Computed values

| formula | symmetry | case | method | activation barrier for interstitial hydrogen migration in three dimensions [eV] |
|---|---|---|---|---|
| dimanganese silicate | Pnma, orthorhombic | - | r2SCAN+U (on a learned potential's structures, which DFT didn't relax again where its forces were small, with any size correction from that potential's own relaxations) | 0.935 |
| rutile (titanium(IV) oxide) | - | ion: H, by: interstitial, directions: 3 | r2SCAN+U (on a learned potential's structures, which DFT didn't relax again where its forces were small, with any size correction from that potential's own relaxations) | 1.003 |
| dizinc stannate | P4_122, tetragonal | ion: H, by: interstitial, directions: 3 | r2SCAN (on a learned potential's structures, which DFT didn't relax again where its forces were small, with any size correction from that potential's own relaxations) | 0.696 |